Crystal & Space group & Method & Enthalpy of formation [eV atom⁻¹] \\
\hline
NaLiGeO$_{3}$ & Cc & DFT-r2SCAN & -2.03 \\
Cs$_{3}$Co$_{2}$S$_{5}$ & C2/m & DFT-r2SCAN & -0.88 \\
Cs2NaHoS3 & C2/m & DFT-r2SCAN & -1.67 \\
Zn$_{2}$AlSbN$_{4}$ & I$\bar{4}$ & r2SCANh & -0.42 \\
Tl$_{2}$SnS$_{3}$ & P2$_{1}$/m & DFT-r2SCAN & -0.50 \\
ordered Se$_{4}$I$_{0.5}$Br$_{0.5}$ & P1 & r2SCAN+rVV10 & 0.00 \\
caesium calcium chloride & Cmcm & DFT-PBE & -2.31 \\
VTcCl$_{6}$ & P31m & r2SCAN+rVV10 & -1.38 \\
Li$_{2}$MnCr$_{2}$F$_{10}$ & P4$_{2}$nm & r2SCAN+U & -3.08 \\
Cs$_{2}$FeGeTe$_{4}$ & C2 & DFT-r2SCAN & -0.64 \\
nine-layer rhombohedral barium ruthenium trioxide & - & DFT-r2SCAN & -2.04 \\
CuSi$_{2}$P$_{3}$ & Imm2 & DFT-r2SCAN & -0.27 \\